Computed values

According to r2SCAN+rVV10//rev-vdW-DF2, the reaction Mo((CH3)3CN)2(N(CH3)2)N* → Mo((CH3)3CN)2N* + N(CH3)2* on Mo/N-terminated β-Mo2N(001) (remark: the same calculation in rev-vdW-DF2 missed its lab check; the program warned about an electronic state) has a reaction barrier measured from the adsorbed reactant of 0.77 eV. According to PBE0-D3(BJ)//ωB97X-D3(BJ), the gas-phase ion-pair formation e⁻ + TiCpH → TiCp⁺ + H⁻ + e⁻ (remark: not checked against measurements) has a thermochemical onset at 0 K of 7.95 eV.